PBE predicts that CrB-type CaSi [Cmcm] (at 2 GPa) has an electronic DOS in a window of about ±0.2 eV centered on the Fermi energy of 0.450 states/eV per atom. LDA predicts that TiAgGa2 [P-6m2] has an electronic DOS in a window of about ±0.2 eV centered on the Fermi energy of 0.525 states/eV per atom and a Fermi velocity averaged over the Fermi surface of 3.762 10⁵ m/s. vdW-DF-cx predicts that AgNi2Sn [Fm-3m, #225] has an electronic DOS in a window of about ±0.2 eV centered on the Fermi energy of 0.588 states/eV per atom, a Fermi velocity averaged over the Fermi surface of 5.930 10⁵ m/s, a Voigt–Reuss–Hill shear modulus of 36.21 GPa, a polycrystalline Young's modulus (Hill) of 100.5 GPa, a single-crystal elastic constant C11 of 160.2 GPa and a single-crystal elastic constant C12 of 144.4 GPa. LDA predicts that SbAl [I4_1/amd, #141] has an electronic DOS in a window of about ±0.2 eV centered on the Fermi energy of 0.506 states/eV per atom and a Fermi velocity averaged over the Fermi surface of 10.57 10⁵ m/s. r2SCAN predicts that W3Nb2 [I4/mmm, #139] has an electronic DOS in a window of about ±0.2 eV centered on the Fermi energy of 0.495 states/eV per atom, a Voigt–Reuss–Hill shear modulus of 103.6 GPa, a polycrystalline Young's modulus (Hill) of 273.8 GPa, a single-crystal elastic constant C11 of 440.8 GPa, a single-crystal elastic constant C12 of 168.0 GPa and a single-crystal elastic constant C13 of 166.2 GPa. r2SCAN gives NiB [Cmcm, #63] (biaxially strained by -3.6% in the (100) plane, cell otherwise fixed) an electronic DOS in a window of about ±0.2 eV centered on the Fermi energy of 0.252 states/eV per atom, a Fermi velocity averaged over the Fermi surface of 4.904 10⁵ m/s, an unscreened plasma energy averaged over polarisation directions of 5.055 eV, a direction-averaged resistivity scaling figure of merit (ρ0λ) of 11.27 10⁻¹⁶ Ω m², a strain energy per atom of 46.83 meV atom⁻¹ and a mean biaxial stress (tension positive) of -28.80 GPa. r2SCAN gives CuZn [Fd-3m] an electronic DOS in a window of about ±0.2 eV centered on the Fermi energy of 0.238 states/eV per atom and a Fermi velocity averaged over the Fermi surface of 13.54 10⁵ m/s. LDA gives Li3In2 [R-3m, #166] an electronic DOS in a window of about ±0.2 eV centered on the Fermi energy of 0.210 states/eV per atom. PBEsol gives VTaN2 [Imm2, #44] (remark: doubtful) an electronic DOS in a window of about ±0.2 eV centered on the Fermi energy of 0.095 states/eV per atom. PBEsol predicts that CdZn2Sb2 [P-3m1, #164] has an electronic DOS in a window of about ±0.2 eV centered on the Fermi energy of 0.262 states/eV per atom, an unscreened plasma energy averaged over polarisation directions of 4.789 eV, an ab-plane unscreened plasma frequency of 4.994 eV, an unscreened plasma frequency along c of 4.349 eV, a direction-averaged resistivity scaling figure of merit (ρ0λ) of 20.04 10⁻¹⁶ Ω m² and a ρ0λ within the basal plane of 18.46 10⁻¹⁶ Ω m². PBE gives antiperovskite CdCNi3 an electronic DOS in a window of about ±0.2 eV centered on the Fermi energy of 0.816 states/eV per atom. PBE gives 4H-Ag [P63/mmc] (started as P63/mmc) an electronic DOS in a window of about ±0.2 eV centered on the Fermi energy of 0.283 states/eV per atom.